Simulation summary

At the GGA-PBEsol level, hexagonal Lu2O3 shows an effective mass of electrons of 0.39 m_e. At the r²SCAN level, AuAlS2 (P3m1) (remark: doubtful) shows an effective mass of electrons of 0.20 m_e. According to MS1, Pb2CdHgS3Se (R3m) (periodic 1/1 multilayer) has an effective mass of electrons of 0.21 m_e. According to r2SCAN+D3(BJ), BaSrAt4 (P-3m1) (periodic 1/1 multilayer) (remark: doubtful) has an effective mass of electrons of 0.81 m_e. At the HSE06+D3(BJ) level, USb2O6 (C2/m) (remark: doubtful) shows an effective mass of electrons of 6.53 m_e. According to mTASK, CsNaZn2As2 (P4mm) has an effective mass of electrons of 0.22 m_e. At the GGA-PBEsol level, Cu2AlInBr8 (C2) (periodic 1/1 multilayer) shows an effective mass of electrons of 0.43 m_e. According to GGA-PBEsol, Cu2AlGaTe4 (I-4) (periodic 1/1 multilayer) (remark: doubtful) has an effective mass of electrons of 0.20 m_e.